Calculations on cyclo[C(CHC)CHCHCHCHCH]* → cyclo[C(CC)CHCHCHCHCH]* + H* on Ru(101̄5) with harmonic transition-state theory on r2SCAN+rVV10//rev-vdW-DF2 (remark: the same calculation in rev-vdW-DF2 missed its lab check on barriers) yield a log10 of the rate constant of the forward reaction in s⁻¹ at 200 °C of 7.0, a log10 of the rate constant of the forward reaction in s⁻¹ at 300 °C of 8.1, a log10 of the rate constant of the forward reaction in s⁻¹ at 400 °C of 8.9 and a log10 of the reverse rate constant in s⁻¹ at 300 °C, per site at unit coverages of 6.1.

With harmonic transition-state theory on optB88-vdW//rev-vdW-DF2, we obtain for AlH₃F* → AlH₂F* + H* on Al/Rh-terminated RhAl(110) (remark: the same calculation in rev-vdW-DF2 missed its lab check on barriers) a log10 of the rate constant of the forward reaction in s⁻¹ at 200 °C of 12.6, a log10 of the rate constant of the forward reaction in s⁻¹ at 300 °C of 12.7, a log10 of the rate constant of the forward reaction in s⁻¹ at 400 °C of 12.8 and a log10 of the reverse rate constant in s⁻¹ at 300 °C, per site at unit coverages of 9.6.

Calculations on the reaction Rh(cod)(Cp)* → Rh(cyclo[CCHCHCHCH])(cod)* + H* on Rh(111) (cod: 1,5-cyclooctadiene) with harmonic transition-state theory on RPBE//rev-vdW-DF2 (remark: the reactant is unbound in this method, so this means little) yield a log10 of the rate constant of the forward reaction in s⁻¹ at 200 °C of 7.2, a log10 of the rate constant of the forward reaction in s⁻¹ at 300 °C of 8.2 and a log10 of the rate constant of the forward reaction in s⁻¹ at 400 °C of 8.9.

With harmonic transition-state theory on rev-vdW-DF2, we obtain for the bond scission of adsorbed CHNH₂ that gives NH₂* and CH* on the Si-terminated (101̄2) surface of NbSi₂ (remark: this method missed its lab check on barriers; the surface itself rearranges) a log10 of the rate constant of the forward reaction in s⁻¹ at 200 °C of 3.7, a log10 of the rate constant of the forward reaction in s⁻¹ at 300 °C of 5.4 and a log10 of the rate constant of the forward reaction in s⁻¹ at 400 °C of 6.6.

Calculations on the reaction Ni(CH2CHCH2)(Cp)* → Ni(Cp)* + CH2CHCH2* on Ni/Si-terminated NiSi(111) precovered with 2.6 Si per nm² (surface cell area 1.16 nm²) with harmonic transition-state theory on r2SCAN+rVV10//rev-vdW-DF2 (remark: the same calculation in rev-vdW-DF2 missed its lab check on clean surfaces' barriers; may be too fast, as any rise to the separated fragments isn't counted) yield a log10 of the rate constant of the forward reaction in s⁻¹ at 200 °C of 11.1, a log10 of the rate constant of the forward reaction in s⁻¹ at 300 °C of 11.5, a log10 of the rate constant of the forward reaction in s⁻¹ at 400 °C of 11.8 and a base-10 logarithm of the reactive sticking coefficient at 300 °C of 0.0.

Calculations on the reaction Ir(CH2CHCHCH2)(Cp)* + O* → Ir(CH2CHCCH2)(Cp)* + OH* on Ir(111) with harmonic transition-state theory on RPBE//rev-vdW-DF2 (remark: a lower path, on which other bonds change too, may exist; no saddle was found on the path) yield a log10(kf/s⁻¹) at 200 °C, per site at unit coverages of 7.7, a log10(kf/s⁻¹) at 300 °C, per site at unit coverages of 8.8, a log10(kf/s⁻¹) at 400 °C, per site at unit coverages of 9.6 and a log10 of the reverse rate constant in s⁻¹ at 300 °C, per site at unit coverages of -8.7.

With harmonic transition-state theory on r2SCAN+rVV10//rev-vdW-DF2, we obtain for the ring-opening step cyclo[C(C)CHCHCHCHCH]* -> CHCHCHCHCHCC* on the Mo(110) surface (remark: the same calculation in rev-vdW-DF2 missed its lab check on barriers) a log10 of the rate constant of the forward reaction in s⁻¹ at 200 °C of 5.1, a log10 of the rate constant of the forward reaction in s⁻¹ at 300 °C of 6.5, a log10 of the rate constant of the forward reaction in s⁻¹ at 400 °C of 7.5 and a log10 of the reverse rate constant in s⁻¹ at 300 °C of 1.6.

Calculations on the elementary step SiHN(C(CH₃)(NCH₃))(CH₃)* → SiH* + Me-amd* over Si-terminated RhSi(011) (structure type MnP, b < a < c setting) (Me-amd: N,N'-dimethylacetamidinate) with harmonic transition-state theory on rev-vdW-DF2 (remark: this method missed its lab check on barriers; the saddle has no imaginary mode on a rigid slab) yield a log10 of the rate constant of the forward reaction in s⁻¹ at 200 °C of 5.0, a log10 of the rate constant of the forward reaction in s⁻¹ at 300 °C of 6.3, a log10 of the rate constant of the forward reaction in s⁻¹ at 400 °C of 7.2 and a log10 of the reverse rate constant in s⁻¹ at 300 °C, per site at unit coverages of 8.9.